According to rev-vdW-DF2, trigonal W2Se3Te [P3m1, #156] (ε_[1-100] = +2.4%, uniaxial) has a cell volume per atom of 22 Å3/atom.
According to PBE, monoclinic Mg5Se2Te3 [C2/m, #12] (+1.12% [100]/[010] shear strain) (remark: doubtful) has a mean high-frequency relative permittivity of 8.012 and a long-wavelength refractive index n∞ averaged over polarisation directions of 2.830.